{"compound": "SrZn₂TeO₆", "space_group": "R3̄", "method": "PBEsol", "energy of formation [eV/atom]": -1.71}
{"compound": "AgGa₂S₃I", "space_group": "Cm", "method": "PBEsol", "energy of formation [eV/atom]": -0.58}
{"compound": "ordered BiSeI₀.₇₅Br₀.₂₅", "space_group": "Cm", "method": "rVV10", "energy of formation [eV/atom]": -0.61}
{"compound": "In₂GaAsBi₂", "space_group": "I4̄m2", "method": "r2SCAN", "energy of formation [eV/atom]": -0.13}